Crystal	System	Theory	Remark	E − 0.625 E(perovskite SrTiO3) − 0.375 E(perovskite BaTiO3) [meV per formula unit]
Ba-substituted perovskite SrTiO3 (3 Ba on Sr sites per 8 formula units)	quasi-random site occupation (one cell), zero-stress geometry	LDA	not checked against measurements	15.8